compound & symmetry & case & method & ballistic conductance per area (across the (001) plane) [×10¹⁵ S/m²] & ballistic conductance per area (across the (100) plane) [×10¹⁵ S/m²] & ballistic conductance per area (across the (010) plane) [×10¹⁵ S/m²] & ballistic conductance per area (across the (110) plane) [×10¹⁵ S/m²] & ballistic conductance per area (across the (101) plane) [×10¹⁵ S/m²] & ballistic conductance per area (across the (011) plane) [×10¹⁵ S/m²] \\
\hline
orthorhombic Pt3Sb2 & Ibam & crystal structure from r2SCAN, cell edges c, a, b in order of increasing length & hybrid DFT (HSE06) & 0.330 & 0.271 & 0.299 & 0.303 & 0.308 & 0.329 \\